Computed values

* ZrCaNa₂O₄ (space group P2/m): r²SCAN hole mass (along b) 0.82 m_e, hole mass (along a) 1.8 m_e, hole mass (normal to the ab plane) 30 m_e
* Ba5V3O12Cl (space group P63/m): r²SCAN mean electron effective mass 15.00 m_e
* InTi₂ (space group Cmcm): r²SCAN electrons per atom (filled shells, Ti 3d) 2.9, band centre from the Fermi level (filled shells, Ti 3d) -1.10 eV, electrons per atom (filled shells, In 5s) 1.2, band centre from the Fermi level (filled shells, In 5s) -6.05 eV, electrons per atom (filled shells, In 5p) 2.6, band centre from the Fermi level (filled shells, In 5p) -2.48 eV
* Ca₃O₆S (space group Cmc2₁): r²SCAN volume 14.6 Å³/atom